Calculated properties

orthorhombic Nb₂W₃ [Fmmm, no. 69] / MACE-MPA-0 (machine-learned potential) (remark: without LO-TO splitting) / highest Γ-point phonon frequency 216 cm^-1
cubic BaSnO3 [Pm-3m] / DFT-PBE / formation energy per atom -2.17 eV atom⁻¹
rock-salt hafnium mononitride [Fm3̄m, no. 225], (001)-oriented surface, 11.3 Å thin film / DFT-PBE / E_vac − EF 2.30 eV; vs expt.: HfN (Fm-3m): work function = 3.7 eV
NiTi, (010)-oriented film, ~10 Å thick, outermost Ni replaced by Co / rev-vdW-DF2 / density of states within about 0.2 eV of the Fermi energy 1.105 states/eV per atom
rhombohedral boron nitride, two-dimensional (2D) nanosheet, 2L / DFT (LDA) (remark: doubtful) / valence band maximum below the vacuum level 6.14 eV
MgScSe2I [I-4m2], (100) surface, 6.4 Å film / DFT-PBEsol / valence band maximum below the vacuum level 4.92 eV
ordered Hf₀.₅Zr₀.₅Se₂, neutral V_Zr in a sheet, supercell of 24 atoms / DFT (r2SCAN) / thickness excluding van der Waals radii 3.258 Å
hexagonal lanthanum(III) chloride [P6₃/m, no. 176], neutral V_Cl, supercell of 24 atoms / DFT-PBE / total magnetic moment per cell 0.998 μB / largest local spin magnetic moment μ_spin 0.158 μB